Calculations on tellurium-doped Si3Ge (P-4m2) containing 1.9×10²⁰ cm⁻³ of substitutional Te_Si (0.521% of that sublattice) (ordered alloy, periodic array of neutral dopants, site beside 2 Si and 2 Ge, at the undoped r2SCAN lattice, a competing form, moved to the site beside 4 Si, site symmetry -42m) with r2SCAN (remark: not checked against measurements) yield a ΔE relative to the preferred form with site symmetry mm2 of 0.24 eV, an average Te nearest-neighbor distance of 2.662 Å and a displacement of the Te atom from its ideal lattice site of 0.00 Å.